Calculated properties

Formula, Symmetry, System, Functional, V/N [Å3/atom]
TaW₂N₃, #155, (0001)-plane biaxial strain: +2%, GGA-PBE, 10.9
KRbSn₂O₃, #166, -, GGA-PBEsol, 22.1
CoAu₃AgCd₃, #99, -1.6% [001] uniaxial strain, GGA-PBE, 18.1
Mo₂S₃Te, #46, -, MACE-MPA-0 (machine-learned potential), 20.3